First-principles data

At the PBEsol level, monoclinic InAlSb₂ (Cm) (+1.5% biaxial strain in the (010) plane, other dimensions held) (remark: doubtful: the gap is so narrow that the bands may be inverted) shows an electron effective mass of 0.03 m_e.
According to WC, trigonal La₂YAlO₆ (P3m1) has an electron effective mass of 0.60 m_e.
At the PBEsol level, orthorhombic Ba₂CoSe₂O₆Cl₂ (Pnnm) (remark: doubtful) shows an electron effective mass of 5.49 m_e.
At the rev-vdW-DF2 level, cubic LiCl (Fm3̄m) (at 3 GPa) shows an electron effective mass of 0.43 m_e.
At the PBEsol level, tetragonal CaNb₂O₆ (P4₂/mnm) (-3.6% biaxial strain in the (001) plane) shows an electron effective mass of 1.30 m_e.
At the PBE level, trigonal HfZrGeO₆ (P3m1) (remark: doubtful) shows an electron effective mass of 1.00 m_e.
At the PBEsol level, Pb2ZrSnO6 (Pmm2) shows an electron effective mass of 0.34 m_e.
At the PBE level, Rb2LiRhF6 (P-3m1) (remark: doubtful) shows an electron effective mass of 5.43 m_e.
At the mBJ level, rhombohedral Sc₃InO₆ (R3) shows an electron effective mass of 2.45 m_e.
At the AM05 level, cubic SrCaHf₂O₆ (Fm3̄m) shows an electron effective mass of 0.47 m_e.
According to rev-vdW-DF2, WMo3O12 (Pm) has an electron effective mass of 0.88 m_e.
According to PBE, tetragonal Sr₂HfSnO₆ (I4/m) has an electron effective mass of 0.39 m_e.
According to WC, 2H-SiC (P6₃mc) (-2.25% uniaxial strain along [11-20], other dimensions held) has an electron effective mass of 0.35 m_e. As measured, unstrained SiC (α, P63mc) has an electron mass of 0.6 m_e (averaged effective mass).
At the r²SCAN level, orthorhombic CaPbZr₂O₆ (Pmm2) (remark: doubtful) shows an electron effective mass of 0.86 m_e.
At the PBEsol level, trigonal MgPb₂S₂Se (P3m1) shows an electron effective mass of 0.51 m_e.
At the LDA level, rhombohedral Na₂Ba₆BiSbO₁₂ (R3̄) shows an electron effective mass of 0.65 m_e.